Simulation summary

r²SCAN run on Pt2Si in I4/mmm, off-center N on Si's site (remark: not checked against measurements) finished: relative formation energy of N (most stable site = 0) under extreme Pt-rich conditions, at which a native defect forms at no energy cost = 0.43 eV, relative formation energy of N (most stable site = 0) under extreme Si-rich conditions, at which a native defect forms at no energy cost = 5.01 eV, formation energy above that of the most favorable N site, for chemical potentials at the middle of their allowed range = 2.72 eV